First-principles data

Task: estimate the DFT-r2SCAN result for the thallium copper oxide Tl2Cu5O8 [Immm].
Answer: magnetic moment 0.00 μ_B/atom

Q: What does DFT-r2SCAN give for the barium bismuth manganese oxide Ba2Bi2MnO6 [Imm2]?
A: The magnetic moment is 0.00 μ_B/atom.